DFT results

formula & symmetry & method & result \\
\hline
cubic CrIr₃ & Pm3̄m & GGA-PBE & shear modulus 217.2 GPa; Young's modulus 528 GPa \\
Mg4Te3S & I-42m & HSEsol & calculated least direct gap 2.99 eV; density 3.55 g/cm³; energy above competing phases 38 meV/atom \\
orthorhombic Br₂Cl₄CrMn₂ & Pnnm & r²SCAN+U+rVV10 & net moment 0.00 μB/atom \\
orthorhombic Al₂Ni₅Y₁₂ & Imm2 & r²SCAN & energy of formation -0.29 eV/atom \\